At the DFT-r2SCAN level, CoLaSi (P4/nmm, tetragonal) shows an E(lowest collinear) − E(spin spiral) of 0.0 meV per magnetic atom, a spin-spiral twist rate q of 0 ° per nm and a deviation from collinearity of the nearest mutually rotated spins in the spin spiral of 0.00 °.
At the DFT-r2SCAN level, Gd₄LiH₃Br₈ (Pm, monoclinic) shows an E(lowest collinear) − E(spin spiral) of 1.1 meV per magnetic atom, a spin-spiral twist rate q of 265 ° per nm, a spin-spiral wavelength λ of 14 Å and a deviation from collinearity of the nearest mutually rotated spins in the spin spiral of 78 °.
At the r2SCAN+U level, VMnMg₂O₄ (R3̄m, rhombohedral) shows an E(lowest collinear) − E(spin spiral) of 11.0 meV per magnetic atom, a spin-spiral twist rate q of 397 ° per nm, a spin-spiral wavelength λ of 9 Å and a deviation from collinearity of the nearest mutually rotated spins in the spin spiral of 60 °.
At the r2SCAN+U level, AlIn₂FeCoO₇ (P6₃mc, hexagonal) shows an E(lowest collinear) − E(spin spiral) of 7.6 meV per magnetic atom, a spin-spiral twist rate q of 726 ° per nm, a spin-spiral wavelength λ of 5 Å and a deviation from collinearity of the nearest mutually rotated spins in the spin spiral of 60 °.
At the r2SCAN+U level, La8Cu8MnO17 (P3m1) shows an E(lowest collinear) − E(spin spiral) of 2.1 meV per magnetic atom, a spin-spiral twist rate q of 628 ° per nm, a spin-spiral wavelength λ of 6 Å and a deviation from collinearity of the nearest mutually rotated spins in the spin spiral of 60 °.
At the DFT-r2SCAN level, RuInMg₂O₆ (R3, rhombohedral) shows an E(lowest collinear) − E(spin spiral) of 1.6 meV per magnetic atom, a spin-spiral twist rate q of 245 ° per nm and a spin-spiral wavelength λ of 15 Å.
At the r2SCAN+U level, Co2MnO3 (Imm2) shows an E(lowest collinear) − E(spin spiral) of 0.9 meV per magnetic atom, a spin-spiral twist rate q of 211 ° per nm, a spin-spiral wavelength λ of 17 Å and a deviation from collinearity of the nearest mutually rotated spins in the spin spiral of 69 °.
At the r2SCAN+U level, VMnLi₁₀O₇ (P3m1, trigonal) shows an E(lowest collinear) − E(spin spiral) of 4.1 meV per magnetic atom, a spin-spiral twist rate q of 755 ° per nm, a spin-spiral wavelength λ of 5 Å and a deviation from collinearity of the nearest mutually rotated spins in the spin spiral of 60 °.